First-principles data

r2SCAN meta-GGA predicts that ZnCdMgS3 (R3m) has a static dielectric constant ε_0 of 8.1.